Simulation summary

- Al2CuPt3 [P3m1, trigonal]: r2SCAN meta-GGA near-Fermi-level density of states (DOS, window half-width ≈ 0.2 eV) 0.449 states/eV per atom
- Sc3Pt2Zn [P4/mmm]: HSE06 hybrid DFT (remark: doubtful) near-Fermi-level density of states (DOS, window half-width ≈ 0.2 eV) 0.374 states/eV per atom
- La4CuIn3 [Pmm2]: vdW-DF2 near-Fermi-level density of states (DOS, window half-width ≈ 0.2 eV) 1.319 states/eV per atom
- Ti2MoPt [Fm-3m], on the lattice of Hf2MoPt: DFT-LDA near-Fermi-level density of states (DOS, window half-width ≈ 0.2 eV) 0.485 states/eV per atom, Fermi-surface average of vF 3.127 10⁵ m/s